Simulation summary

| compound | system | theory | remark | result |
|---|---|---|---|---|
| one CO molecule on free-standing graphene with a six-atom pore (one ring) | - | rev-vdW-DF2 on r2SCAN+rVV10 geometries | r2SCAN+rVV10 missed its lab check on the few such cases measured; one such state, which may not be the lowest | energy relative to the free gas (dissociated and chemisorbed) -4.92 eV |
| single neon atom on a suspended single-layer 1H-MoSe2 membrane with one selenium atom missing from its upper side | - | rev-vdW-DF2 on r2SCAN+rVV10 geometries | r2SCAN+rVV10 missed its lab check on the few such cases measured; bonds of the sheet break open; new bonds form within the sheet; partly strain, at r2SCAN+rVV10's lattice constant | energy relative to the free gas (at the transition state for passing through) 6.30 eV; barrier to pass through the sheet from its physisorption well on the upper side 6.36 eV; barrier from its well within the opening to the highest point of its way through 3.95 eV |
| single NH3 molecule on free-standing monolayer hexagonal BN with a four-ring, pyrene-like nanopore of 16 missing atoms, rimmed by 10 atoms each with one H | the relaxed defect's two sides differ, and one is called the upper | rev-vdW-DF2 on r2SCAN+rVV10 geometries | r2SCAN+rVV10 missed its lab check on the few such cases measured; partly strain, at r2SCAN+rVV10's lattice constant; only a gas that has settled in a well meets a barrier | energy relative to the free gas (at the transition state for passing through) -0.27 eV |
| single HCl on free-standing 1L 1H-MoS2 (one molecule) with one Mo and all six of its S neighbours missing | - | r2SCAN+rVV10 | r2SCAN+rVV10 missed its lab check on the few such cases measured; the empty opening is metastable; one such state, which may not be the lowest | energy relative to the free gas (dissociated and chemisorbed) -3.48 eV |